Computed values

Crystal & Symmetry & Functional & Remark & Sr₂OsH₆–Ca₂OsH₆ mixing energy (Fm3̄m endmembers as reference) [meV per atom] \\
\hline
cubic SrCaOsH₆ & No. 216 & HSE06 & doubtful: it includes the strain energy of another functional's geometry & 11.77 \\